Computed values

With r²SCAN+rVV10, we obtain for UAc$_{2}$Na$_{3}$Te$_{6}$ in C2/m an avg. Bader vol. (Na) of 10.5 Å3, an avg. Bader vol. (Ac) of 27.2 Å3, an avg. Bader vol. (U) of 25.0 Å3 and an avg. Bader vol. (Te) of 52.0 Å3.